{"compound": "diamond cubic Si", "space_group": "Fd-3m", "system": "Fe migration by the interstitial mechanism, path: the lowest for long-range travel, charge 0", "method": "HSE", "migration energy ΔEm [eV]": 0.72}
{"compound": "MoSi2", "space_group": "#139", "system": "interstitial Au diffusion", "method": "optB86b-vdW on r²SCAN geometries", "remark": "not checked against measurements", "barrier to migration parallel to the (001) plane [eV]": 1.38, "upper bound on the 3D migration barrier [eV]": 3.34}
{"compound": "Ta", "space_group": "#229", "system": "Mo diffusing by the vacancy mechanism, replacing tantalum, with a tantalum-site vacancy as its partner", "method": "RPBE on r²SCAN geometries", "remark": "not checked against measurements", "migration energy for three-dimensional diffusion [eV]": 1.21, "highest saddle-point energy for solute jumps, relative to the most stable solute–vacancy pair [eV]": 1.21, "solute–vacancy binding enthalpy at 0 K (positive when the pair is bound) [eV]": 0.10}
{"compound": "IrO2", "space_group": "#136", "system": "interstitial Al diffusion", "method": "optB86b-vdW on r²SCAN geometries", "remark": "not checked against measurements", "diffusion barrier along [001] [eV]": 0.42, "migration energy for three-dimensional diffusion [eV]": 1.78, "dissolution energy of Al at the rate-limiting saddle point (reference: bulk aluminum) [eV]": -0.46}
{"compound": "fcc Ir", "system": "diffusion of the Ta_{Ir}-Va_{Ir} complex, path: the lowest for long-range travel", "method": "RPBE", "migration energy ΔEm [eV]": 2.45}
{"compound": "Al vacancy diffusion along the Σ3(111)[1-10] symmetric tilt grain boundary in CsCl-type NiAl", "method": "RPBE", "remark": "not checked against measurements", "diffusion barrier along [1-10] [eV]": 1.46, "diffusion barrier along [11-2] [eV]": 1.46, "minimum migration barrier over directions, relative to the bulk value [eV]": -0.19, "migration barrier in the easiest direction minus the bulk's, plus the segregation energy [eV]": -0.36}
{"compound": "diffusion of the interstitial H along the Σ3 (112)[1-10] symmetric tilt grain boundary in CsCl-type RhAl", "method": "RPBE", "remark": "not checked against measurements", "diffusion barrier along [1-10] [eV]": 0.80, "diffusion barrier along [11-1] [eV]": 0.86, "minimum migration barrier over directions, relative to the bulk value [eV]": 0.46, "migration barrier in the easiest direction minus the bulk's, plus the segregation energy [eV]": -0.46}
{"compound": "diffusion of the Sc self-interstitial in bulk Al3Sc", "method": "GGA-PBEsol", "remark": "the same calculation in r2SCAN missed its lab check; the defect's lowest form includes an antisite, and might come apart; a path might leave an antisite behind", "activation barrier for migration [eV]": 0.82}
{"compound": "CaSi", "space_group": "#63", "system": "Ca self-interstitial (Ca_{i})", "method": "GGA-PBEsol", "remark": "the same calculation in r2SCAN missed its lab check on diffusion in compounds", "migration barrier along the a axis [eV]": 0.80, "total activation enthalpy of diffusion along [100], ΔHf + ΔHm, at stoichiometry and 300 °C [eV]": 4.29, "activation energy for migration along [001] [eV]": 1.16, "Q∥c (formation plus migration), stoichiometric crystal at 300 °C [eV]": 4.65}
{"compound": "NiSi", "space_group": "#62", "system": "interstitial Ge diffusion, lattice parameters b < a < c", "method": "r²SCAN", "remark": "not checked against measurements", "diffusion barrier along [010] [eV]": 1.55, "migration energy for three-dimensional diffusion [eV]": 1.86, "dissolution energy of Ge at the rate-limiting saddle point (reference: bulk germanium) [eV]": 5.07, "energy cost of the true interstitial over the most stable form, where it replaces a host atom on its site [eV]": 1.35, "migration barrier for purely interstitial diffusion, without occupying a host lattice site [eV]": 0.58}
{"compound": "C2SiTi3", "space_group": "#194", "system": "Si vacancy (Va_{Si}) diffusion, self-diffusion", "method": "PBEsol on r²SCAN geometries", "remark": "not checked against measurements; activation energies built on it missed their lab check", "barrier to migration parallel to the (001) plane [eV]": 0.76}
{"compound": "Al2Y", "space_group": "#227", "system": "vacant Al site (VAl)", "method": "r²SCAN", "remark": "this method missed its lab check on diffusion in compounds", "migration energy ΔEm [eV]": 0.94, "activation energy for diffusion (formation + migration), stoichiometric crystal at 300 °C [eV]": 2.68}
{"compound": "corundum (Al2O3)", "system": "interstitial In diffusion, path: the lowest for long-range travel along one line, charge +1", "method": "HSE", "remark": "not checked against measurements", "migration energy ΔEm [eV]": 1.56}
{"compound": "the Au adatom on Al/Au-terminated fluorite AuAl2(110)", "system": "ideal cut", "method": "r²SCAN", "remark": "this method missed its lab check on pure metals' adatoms; may depend on the cell's size; this ideal face wouldn't be stable in equilibrium", "diffusion barrier Em along [-110] [eV]": 0.65, "Em (⊥ [-110]) [eV]": 1.20}
{"compound": "Si2Ta", "space_group": "#180", "system": "interstitial Na diffusion", "method": "r²SCAN", "remark": "not checked against measurements", "diffusion barrier along [001] [eV]": 0.78, "migration energy for three-dimensional diffusion [eV]": 1.55, "dissolution energy of Na at the rate-limiting saddle point (reference: bulk sodium) [eV]": 7.53}
{"compound": "rock-salt NTi", "system": "diffusion of the Sn_{Ti}-Va_{Ti} complex, path: the lowest for long-range travel", "method": "GGA-PBEsol", "remark": "not checked against measurements", "migration energy ΔEm [eV]": 3.98}